| formula | space group | system | theory | remark | surface energy [J/m2] | expt. |
|---|---|---|---|---|---|---|
| Ta3Mo3N4 | P4mm, #99 | (110) slab, film 4.3 angstroms in thickness | r2SCAN+rVV10 | doubtful: it includes the strain energy of another functional's geometry | 2.5 | - |
| Cu2NiSn | Cmcm | (001) surface, 6.5 Å film | r2SCAN | doubtful: it includes the strain energy of another functional's geometry | 1.2 | - |
| HfOs2 Laves phase | - | (10-10) slab, film 4.5 angstroms in thickness | PET-OMat-S (machine-learned potential) | - | 2.7 | - |
| TiNbRu4Al2 | R-3m, #166 | (11-20) slab, film 4.3 angstroms in thickness | SevenNet-l3i5 (machine-learned potential) | - | 2.3 | - |
| LaMn2Si2 | I4/mmm, #139 | (101) slab, film 11.1 angstroms in thickness | PBEsol | - | 2.0 | - |
| CaAu2Cd | Fm-3m, #225 | (110) slab, film 7.3 angstroms in thickness | PBEsol | - | 0.7 | - |
| zirconium cobalt hydride | Cmcm, #63 | (100) slab, film 3.5 angstroms in thickness | PBE | - | 1.5 | - |
| ordered Hf0.5Ti0.5O2 | P21/m, #11 | (010) slab, film 5.5 angstroms in thickness | PBE | - | 0.9 | - |
| 3C-elemental silver | - | (001) slab, film 18.2 angstroms in thickness | PBE | doubtful: it includes the strain energy of another functional's geometry | 0.8 | Ag (Fm-3m): mean surface energy = 1.14 J/m² |
| V2CN | P4/mmm | (110) surface, 10.3 Å film | LDA | - | 1.6 | - |
| InGaPSb | R3m, #160 | (11-20) slab, film 4.2 angstroms in thickness | MACE-MPA-0 (machine-learned potential) | - | 0.3 | - |
| tetragonal Zr2Fe | - | (101) slab, film 10.4 angstroms in thickness | LDA | doubtful: it includes the strain energy of another functional's geometry | 2.1 | - |
| AlGaO3 | R3c | (11-20) surface, 4.9 Å film | WC | doubtful: it includes the strain energy of another functional's geometry | 1.8 | - |
| lithium arsenide | Pm-3m, #221 | (111) slab, film 4.5 angstroms in thickness | RPBE | doubtful: it includes the strain energy of another functional's geometry | 0.3 | - |
| Fe3PtPd2 | P4/mmm, #123 | (110) slab, film 3.8 angstroms in thickness | PBEsol | doubtful: it includes the strain energy of another functional's geometry | 2.4 | - |
| Hf2N2O | C2/m, #12 | (100) slab, film 4.4 angstroms in thickness | optB88-vdW | doubtful: it includes the strain energy of another functional's geometry | 2.2 | - |
| rocksalt yttrium antimonide | - | (110) slab, film 10.8 angstroms in thickness | rev-vdW-DF2 | doubtful: it includes the strain energy of another functional's geometry | 1.2 | - |
| PdAu | R-3m | (11-20) surface, 5.6 Å film | PET-OMAD-S (machine-learned potential) | - | 1.6 | - |
| TaSiC2 | P3m1, #156 | (11-20) slab, film 8.0 angstroms in thickness | PBEsol | - | 2.2 | - |
| Mg2Ge3O8 | C2/m, #12 | (100) slab, film 4.9 angstroms in thickness | PBEsol | - | 0.9 | - |
| GeSiC | P3m1 | (11-20) surface, 4.9 Å film | PET-OMat-S (machine-learned potential) | - | 1.1 | - |
| GaBAs2 | R3m, #160 | (11-20) slab, film 11.2 angstroms in thickness | PBE+D3(BJ) | doubtful: it includes the strain energy of another functional's geometry | 0.7 | - |
| Na5ClBr4 | I4/mmm | (100) surface, 8.4 Å film | PBE | - | 0.3 | - |
| TaGeSi | C2 | (001) surface, 13.3 Å film | PBE | doubtful: it includes the strain energy of another functional's geometry | 1.9 | - |
| PdNiGeSi | Pmm2, #25 | (110) slab, film 7.1 angstroms in thickness | PBE | - | 0.7 | - |
| ordered Ge0.5Si0.5O2 | Cmmm, #65 | (010) slab, film 9.2 angstroms in thickness | WC | doubtful: it includes the strain energy of another functional's geometry | 1.2 | - |
| Hf3C2N | Immm, #71 | (010) slab, film 6.8 angstroms in thickness | SevenNet-0 (machine-learned potential) | - | 1.6 | - |
| TiTaC2 | R-3m, #166 | (11-20) slab, film 6.2 angstroms in thickness | PET-OMAD-S (machine-learned potential) | - | 3.8 | - |
| In3Al2As2Sb3 | Imm2, #44 | (100) slab, film 4.4 angstroms in thickness | PBE | - | 0.4 | - |
| Al3PAs2 | P3m1, #156 | (11-20) slab, film 8.0 angstroms in thickness | PBE+D3 | doubtful: it includes the strain energy of another functional's geometry | 1.0 | - |
| antifluorite Li2S | Fm-3m | (111) surface, 16.4 Å film | PET-MAD-S 1.6+D3(BJ) (machine-learned potential) | - | 0.6 | - |
| TiNbN2 | I41/amd, #141 | (001) slab, film 10.7 angstroms in thickness | PBEsol | - | 1.4 | - |